Computed values

We ran HLE17 on OSc3Sn (#221) (on the lattice of La3SnO) and found that its mean density of states in a window of roughly ±0.2 eV centred on EF is 1.982 states/eV per atom.
We ran DFT-PBEsol on CMo2Si2Y (#123) and found that its mean density of states in a window of roughly ±0.2 eV centred on EF is 0.518 states/eV per atom, its GH is 85.46 GPa, its Hill Young's modulus EH is 222.8 GPa, its C11 is 425.9 GPa, its C12 is 82.40 GPa and its C13 is 99.45 GPa.
We ran vdW-DF3-opt1 on Cu6NiZn (#123) and found that its mean density of states in a window of roughly ±0.2 eV centred on EF is 0.347 states/eV per atom.
When silver indium selenide (AgInSe2) (#166) is calculated with r2SCAN-L, the mean density of states in a window of roughly ±0.2 eV centred on EF is 0.246 states/eV per atom and the ⟨vF⟩ is 3.340 10⁵ m/s.
When AlMoW4 (#123) is calculated with DFT-HSE06, the mean density of states in a window of roughly ±0.2 eV centred on EF is 0.596 states/eV per atom, the GH is 106.8 GPa, the Hill Young's modulus EH is 283.9 GPa, the C11 is 397.0 GPa, the C12 is 210.7 GPa and the C13 is 215.8 GPa.
We ran DFT-HSE06 on Ag2Cu4La (#139) and found that its mean density of states in a window of roughly ±0.2 eV centred on EF is 0.516 states/eV per atom.
We ran DFT (LDA) on Sc4Te3 (#166) and found that its mean density of states in a window of roughly ±0.2 eV centred on EF is 0.823 states/eV per atom.
When BInSb2 (#115) is calculated with HSE12s, the mean density of states in a window of roughly ±0.2 eV centred on EF is 0.032 states/eV per atom.
When SrCdSi (P63/mmc) (on the lattice of SrAgSi) is calculated with SCAN, the mean density of states in a window of roughly ±0.2 eV centred on EF is 0.288 states/eV per atom.
We ran DFT-PBEsol on As3In4N (#160) (-1.6% biaxial strain in the (0001) plane) and found that its mean density of states in a window of roughly ±0.2 eV centred on EF is 0.113 states/eV per atom, its E_strained − E_unstrained is 4.544 meV atom⁻¹ and its average in-plane stress (σxx + σyy)/2 (tensile > 0) is -1.874 GPa.
We ran mTASK on Al2CaGe2 (#164) (on the lattice of YAl2Ge2) and found that its mean density of states in a window of roughly ±0.2 eV centred on EF is 0.054 states/eV per atom.
We ran OFR2 on MAX-phase CGaTa2 and found that its mean density of states in a window of roughly ±0.2 eV centred on EF is 0.378 states/eV per atom.